compound; space group; theory; remark; enthalpy of mixing ΔH_mix from the P63/mmc end members Nb2CuAl3 and Mo2CuAl3 [meV/atom]
Nb3MoCu2Al6; P3m1; OFR2; doubtful: it includes the strain energy of another functional's geometry; -10.67